Computed values

Formula; Space group; System; expt.; Method; Remark; Calculated E_g [eV]
Ba2Ti2Se3Te3; P-6m2, No. 187; -; -; GGA-PBE; -; 0.00
PrAu2Cd; Fm-3m; +2.25% biaxial strain in the (001) plane, other dimensions held; -; GGA-PBEsol; not the ground state; 0.00
CdInAlO4; R3m, No. 160; +2% strain applied along the [11-20] axis; -; r2SCAN+D4; -; 1.54
HfSTe; P3m1; +2% uniaxial strain along [11-20], other dimensions held; -; PBE+D3(BJ); -; 0.00
MnFe2Co4Ni5; Pmm2; -0.8% biaxial strain in the (001) plane; -; GGA-PBE; -; 0.00
BaSrCr2O6; Fm-3m, No. 225; lattice parameters set to BaSrMo2O6 values; -; GGA-PBEsol; -; 0.00
SrCaCr2Bi4; P4mm, No. 99; -; -; DFT-LDA; not the ground state; 0.00
tausonite (SrTiO3); -; -; band gap 3.2 eV (cubic perovskite); HSE; -; 3.25
Ba3ZrHf2O9; P4/mmm, No. 123; -; -; PBE0@PBE; -; 5.97
Ge9Si; I-4m2, No. 119; -; -; HSE; -; 0.91
Na2HgO2; I4/mmm, No. 139; -; -; GW (G0W0@PBEsol); -; 3.46
InBP2; P-4m2, No. 115; -; -; PBEsol+D3(BJ); doubtful: the gap is so narrow that the bands may be crossed or inverted; 0.10